Experiment gives VO(PO4) (phase not stated) a formation enthalpy of -1658.5 kJ/mol (298 K). Within r2SCAN meta-GGA, VO(PO4) (space group P4/n) is found to have an E_form of -2.4 eV per atom.

Within PET-MAD scaled to r2SCAN, in a cluster expansion on structures that the potential relaxed and DFT didn't, CuGeAsS (space group R3m, no. 160) (pair: As Ge) is found to have a fractional antisite occupancy at 1000 K from a cluster expansion fitted to a machine-learning interatomic potential and scaled to DFT of 0.0 % and a chemical ordering energy from a cluster expansion fitted to a machine-learning potential and rescaled to DFT of 124 meV per atom.

Within r2SCAN meta-GGA, a (101)-oriented PdCu7P8N16 surface (space group I-4, no. 82) (remark: may be polar) is found to have an E_surf of 1.5 J m⁻².

Within DD-RSH-CAM with spin-orbit coupling, Ga2Se5 (space group C2/m) is found to have a calculated difference between the lowest direct and fundamental band gaps (E_dir − Eg) in DD-RSH-CAM of 0.37 eV.

a (001)-oriented Zn2La4O surface (space group I4/mmm, no. 139) was studied in r2SCAN+rVV10, where its work function φ equals 2.2 eV.

In2Ag2Se3S (space group C2, no. 5) was studied in HSE06 with spin-orbit coupling, where its calculated energy band gap equals 1.1 eV.

Bi4Ir6O19 (space group I23) was studied in r2SCAN meta-GGA, where its mean atomic volume equals 13 Å³ per atom.

Within r2SCAN meta-GGA, CaRh6GeBi3 (space group P-6m2) is found to have a calculated energy band gap of 0.0 eV.